Calculated properties

We ran HSE06 on r²SCAN geometries on an O atom (bonded to 1 In and 2 Ga; 2.66 Å from the defect) at an O vacancy holding one H (charge -1; as H on metal; the missing O was bonded to 2 Ga and 1 Zn; nearest metals Ga at 2.0 Å, Ga at 2.2 Å, In at 2.6 Å, Zn at 2.6 Å and Ga at 3.3 Å) in amorphous InGaZnO4 of low density (5.24 g/cm³) (remark: such values missed their lab check; a learned potential made the glass; it may ionize in a larger cell; metals trap two of the electrons, and in HSE06 such forms are almost never as stable as charge +1) and found that its electric quadrupole coupling constant C_Q of the O-17 nucleus is 5.46 MHz.